Computed values

## LaNi4Pt (Cmmm)
r2SCAN meta-GGA results
real permittivity ε′ at 633 nm: -5.6
imaginary permittivity ε″ at 633 nm: 25

## Pd3Zn4 (R-3m)
r2SCAN meta-GGA results
real permittivity ε′ at 633 nm: -8.6
imaginary permittivity ε″ at 633 nm: 7.8

## Cu2SnZr2 (Cmmm)
r2SCAN meta-GGA results
real permittivity ε′ at 633 nm: 1.2
imaginary permittivity ε″ at 633 nm: 22

## CaMgPd2 (P4/mmm)
r2SCAN meta-GGA results
real permittivity ε′ at 633 nm: -8.7
imaginary permittivity ε″ at 633 nm: 11

## B4Ca2Ir3Rh3 (P2/m)
r2SCAN meta-GGA results
real permittivity ε′ at 633 nm: 6.8
imaginary permittivity ε″ at 633 nm: 15

## CaGe2LaPd (C2/m)
r2SCAN meta-GGA results
real permittivity ε′ at 633 nm: 2.3
imaginary permittivity ε″ at 633 nm: 14

## W10Si3B3 (Fmm2)
r2SCAN meta-GGA results
real permittivity ε′ at 633 nm: -15
imaginary permittivity ε″ at 633 nm: 22

## GaOY3 (Pm-3m)
r2SCAN meta-GGA results
real permittivity ε′ at 633 nm: -14
imaginary permittivity ε″ at 633 nm: 31